Ge dangling bond back-bonded to three Si atoms near the SiO2/relaxed Si0.75Ge0.25(001) interface, 0.5 Å into the Si0.75Ge0.25 from interface 2, total charge 0, reaction: Ge• + H2O → Ge-OH + H; DFT-r2SCAN (remark: one path at one site in one model; the released atom ends up bonded, not free; an end point may not be fully relaxed; not checked against measurements); barrier for the forward reaction: 1.78 eV
zircon-type hafnium(IV) silicate, Mn at the Hf position, total spin moment of 3 μB in the 0 charge state and 4 μB in the -1 charge state; DFT-r2SCAN (remark: such values missed their lab check); effective phonon energy at charge 0, 0/-1 configuration coordinate: 41 meV; reorganization energy in charge state -1, from the optimized geometry of charge state 0: 1.27 eV; Huang–Rhys factor in charge state -1, starting from the geometry of charge state 0: 35; effective phonon energy at charge -1, 0/-1 configuration coordinate: 30 meV; emission linewidth at 0 K for electron capture by the 0 charge state: 0.62 eV